[DFT (PBEsol)] AlGaB2P4 in P-42m (remark: doubtful: the cell and its end members may not have kept one structure): energy relative to the composition-weighted average of AlGa₃P₄ and AlB₃P₄ in their P4̄3m forms = 65.62 meV atom⁻¹